Simulation summary

Calculations on RuCo₂NiSi₈ (C2/m, monoclinic) (+0.5% biaxial strain parallel to (010)) with SevenNet-0 (machine-learned potential) yield a mean atomic volume of 13.6 Å^3/atom.

Calculations on ZnTe (F-43m) (+2% biaxial strain in the (111) plane, other dimensions held) with GW (G0W0@PBE) yield a calculated lowest direct band-gap energy E_dir of 1.653 eV. When unstrained ZnTe (cubic, F-43m) is measured, the band gap is 2.28 eV (300 K, direct).

With MACE-MPA-0 (machine-learned potential), we obtain for antiperovskite Sr3SnO (Pm-3m) a mean atomic volume of 27.5 Å^3/atom.

Calculations on MnFeCoNi (Pmm2, orthorhombic) (+1.6% biaxial strain parallel to (001)) with GGA-PBEsol yield a total magnetic moment per atom of 0.92 Bohr magnetons per atom. Experiment gives unstrained MnFeCoNi (fcc, Fm-3m) a saturation moment per atom of 0.19 μB (as-cast, not at 0 K).

With PET-OMAD-S (machine-learned potential), we obtain for AlSbO₄ (P3₁21, trigonal) (-3% biaxial strain parallel to (0001)) a mean atomic volume of 14.7 Å^3/atom.

Calculations on Cr₂Nb₂C₃Si (P3m1, trigonal) with LDA yield a mean atomic volume of 10.6 Å^3/atom.

With PBE+D3(BJ), we obtain for zinc-blende GaAs a B0 of 68 GPa. In the lab, it shows a bulk modulus of 75 GPa (cubic).

With GGA-PBEsol, we obtain for Th₂Al (I4/mcm, tetragonal) an elastic constant C33 of 85.00 GPa, an elastic constant C44 of 42.21 GPa, a VRH Poisson's ratio of 0.325, a longitudinal wave velocity of the polycrystalline aggregate of 3.327 km/s, a transverse sound velocity vt of the polycrystalline aggregate of 1.694 km/s and a Debye characteristic temperature from elastic data of 188.3 K.

Calculations on ordered W₀.₅Mo₀.₅O₃ (Cmmm, orthorhombic) with PET-OMat-S (machine-learned potential) yield a B0 of 161 GPa.

With vdW-DF-cx, we obtain for SbTe₄ (P4/mcc, tetragonal) (remark: doubtful) an electronic density of states near the Fermi level (within about 0.2 eV) of 0.480 states/eV per atom.

With LDA, we obtain for a sheet of MoVS4 a workfunction of 6.22 eV.

With r²SCAN, we obtain for GaAl₂B₃N₆ (P3m1, trigonal) ([112̄0]–[11̄00] shear strain: +1.5%) an εs of 10.3.